We ran HSE06 on substitutional C on the Se site (C(Se)) in SeZn (12.5% C substitution) (remark: doubtful: the cells may be in different spin or electronic states, so their differences needn't come from the stated change) and found that its theoretical widest gap near the Fermi level is 2.202 eV, its net spin moment of the cell is 0.298 μB and its largest spin moment on one atom is 0.107 μB. Experimentally, undoped SeZn (zincblende, F-43m) has a band gap of 2.7 eV (298 K).
We ran BEEF-vdW on substitutional Re on the Mo site (Re(Mo)) in MoNi2Si3 (space group R3m, no. 160) (1 out of 4) and found that its density of states within about 0.4 eV of the Fermi level is 0.494 states/eV per atom.
We ran HSE06+D3 on a 2D form of At2FLa (space group R3m, no. 160) (3L) and found that its mean distance to the nearest neighbour is 2.948 Å, its height between the outermost atoms is 21.25 Å and its mean spacing of the layers is 8.302 Å.
When NbSe (space group P-6m2, no. 187) is calculated with SevenNet-l3i5 (machine-learned potential), the shear modulus (Hill average) is 31.26 GPa, the Young's modulus (Hill average) is 87.12 GPa, the elastic constant C11 is 160.7 GPa, the elastic constant C12 is 107.5 GPa, the elastic constant C13 is 121.9 GPa and the elastic constant C33 is 236.9 GPa.
When the (100) surface of BaCaCdAs2 (space group Cmc21) (6.6 Å film) is calculated with r2SCAN, the ionization energy is 3.77 eV.
We ran LDA on a (100) film of Fe2Pt2Ni5 (about 12 Å thick (on the ordered crystal's own axes), with Pd for the outermost Ni) and found that its work function is 5.47 eV.
We ran PBEsol on substitutional Cu on the Ti site (Cu(Ti)) in corundum-type O3Ti2 (space group R-3c, no. 167) (1 out of 16) and found that its density of states within about 0.4 eV of the Fermi level is 0.489 states/eV per atom.
We ran r2SCAN on a neutral vacancy on the Ge sublattice (V(Ge)) (site 11 of 14) in CGe14Sn (space group P3m1, no. 156) (48-site supercell) and found that its density of states within about 0.4 eV of the Fermi level is 0.160 states/eV per atom.
When a neutral Th vacancy in K2ThSnSe4 (space group P2/m) (32-atom cell, from the pure elements) is calculated with PBEsol, the formation energy is 6.80 eV.
We ran PBEsol on the (010) face of GaMg2MnN4 (space group Pmn2_1, no. 31) (11.4 Å slab) and found that its net magnetic moment is 0.25 μB/atom.
We ran PBEsol on the (100) surface of PbB2Se4 (space group I422) (7.4 Å film) and found that its ionization energy is 5.52 eV.
We ran r2SCAN on the (001) face of PbTe4Y2 (space group C2/m, no. 12) (20.4 Å slab) and found that its ionization energy is 5.63 eV.